First-principles data

PBEsol gives Ge$_{3}$Mn$_{2}$PdSc$_{3}$(010) surface (Amm2, No. 38) (16.9 Å film) (remark: not the ground state) an average nearest-neighbor distance of 2.572 Å, a film thickness measured between the outermost atomic centers of 15.80 Å and a minimum nearest-neighbour distance of 2.446 Å. r2SCAN predicts that Co$_{4}$Ti$_{3}$V(110) surface (P4/mmm, No. 123) (10.4 Å film) (remark: doubtful) has an average nearest-neighbor distance of 2.480 Å, a film thickness measured between the outermost atomic centers of 8.619 Å and a minimum nearest-neighbour distance of 2.397 Å. r2SCAN+D3(BJ) gives an isolated sheet of ordered Hf$_{0.5}$Ti$_{0.5}$SSe (Pm, No. 6) (2 layers) an average nearest-neighbor distance of 2.500 Å, a thickness d from the bottommost to the topmost atom of 9.063 Å and a mean interlayer d-spacing of 5.929 Å. HSE06+D3 gives an isolated sheet of CdI$_{6}$Pb$_{2}$ (P$\bar{3}$1m, No. 162) (1 layer) an average nearest-neighbor distance of 3.074 Å, a thickness d from the bottommost to the topmost atom of 3.586 Å and a unit cell dimension a of 7.822 Å. r2SCAN predicts that the (001) surface of TiVO4 (Pmma) (9.4 Å film) has an average nearest-neighbor distance of 1.885 Å, a film thickness measured between the outermost atomic centers of 8.078 Å and a minimum nearest-neighbour distance of 1.861 Å. r2SCAN gives a (100) slab of vanadium monoxide (VO) (P4/nmm, No. 129) (9.8 Å film) an average nearest-neighbor distance of 1.960 Å, a film thickness measured between the outermost atomic centers of 8.852 Å and a minimum nearest-neighbour distance of 1.883 Å. r2SCAN gives Ca$_{2}$Pd$_{3}$(100) surface (P4/mbm, No. 127) (3.5 Å film) an average nearest-neighbor distance of 2.678 Å, a film thickness measured between the outermost atomic centers of 1.778 Å and a minimum nearest-neighbour distance of 2.580 Å. r2SCAN predicts that the (110) surface of Fe2Co2Ni (I4mm) (6.9 Å film) has an average nearest-neighbor distance of 2.430 Å, a film thickness measured between the outermost atomic centers of 5.262 Å and a minimum nearest-neighbour distance of 2.390 Å. r2SCAN+rVV10 predicts that an isolated sheet of GeO$_{3}$Sn (R$\bar{3}$, No. 148) (1 layer) has an average nearest-neighbor distance of 1.935 Å, a thickness d from the bottommost to the topmost atom of 4.410 Å and a unit cell dimension a of 4.919 Å. r2SCAN predicts that the (101) surface of W3MoCr2 (P4/mmm) (11.6 Å film) has an average nearest-neighbor distance of 2.559 Å, a film thickness measured between the outermost atomic centers of 10.23 Å and a minimum nearest-neighbour distance of 2.462 Å. r2SCAN gives PdTi$_{5}$(110) surface (P4/mmm, No. 123) (8.2 Å film) an average nearest-neighbor distance of 2.687 Å, a film thickness measured between the outermost atomic centers of 6.401 Å and a minimum nearest-neighbour distance of 2.590 Å. r2SCAN+D3(BJ) predicts that an isolated sheet of titanium disulfide (TiS$_{2}$) (C2/m, No. 12) (4 layers) has an average nearest-neighbor distance of 2.416 Å, a thickness d from the bottommost to the topmost atom of 20.33 Å and a mean interlayer d-spacing of 5.840 Å. HSE06 gives Ba$_{2}$MgP$_{2}$(100) surface (Cmc2$_{1}$, No. 36) (4.4 Å film) an average nearest-neighbor distance of 2.709 Å, a film thickness measured between the outermost atomic centers of 6.331 Å and a minimum nearest-neighbour distance of 2.483 Å. r2SCAN predicts that Nb$_{5}$Ta$_{8}$(100) surface (P$\bar{1}$, No. 2) (15.7 Å film) has an average nearest-neighbor distance of 2.761 Å, a film thickness measured between the outermost atomic centers of 14.81 Å and a minimum nearest-neighbour distance of 2.570 Å. r2SCAN gives the (001) surface of MgLa2 (Cmcm) (11.4 Å film) an average nearest-neighbor distance of 3.419 Å and a minimum nearest-neighbour distance of 3.378 Å. r2SCAN predicts that antifluorite magnesium silicide(111) surface (11.0 Å film) has an average nearest-neighbor distance of 2.704 Å, a film thickness measured between the outermost atomic centers of 8.753 Å and a minimum nearest-neighbour distance of 2.668 Å.